Computed values

TiNiCo6 in P4/mmm, P4/mmm order with 67% unlike pairs | WC | density of electronic states g(E) within roughly 0.4 eV on either side of the Fermi level 1.118 states/eV per atom | spin polarisation in the vicinity of the Fermi level -62.42 % | largest local magnetic moment (spin contribution) 1.418 μB
C₁₂H₈N₂Te₄ in P1̄, +2% equibiaxial strain in (001) | LDA | density of electronic states g(E) within roughly 0.4 eV on either side of the Fermi level 0.099 states/eV per atom
ruthenium iron aluminum carbide (RuFe₂AlC) in P4/mmm, magnetic ordering: 120° spiral | PBEsol | density of electronic states g(E) within roughly 0.4 eV on either side of the Fermi level 0.891 states/eV per atom | largest local magnetic moment (spin contribution) 1.126 μB | ΔE vs. the FM-start solution -1.096 meV per Fe atom
Hf₃TaS₂Te₅Se in Pm, -1.5% equibiaxial strain in (010) | HSE06+D3(BJ) | density of electronic states g(E) within roughly 0.4 eV on either side of the Fermi level 0.290 states/eV per atom | strain-induced change in total energy 3.363 meV atom⁻¹ | half-trace of the in-plane stress tensor (compression negative) -1.468 GPa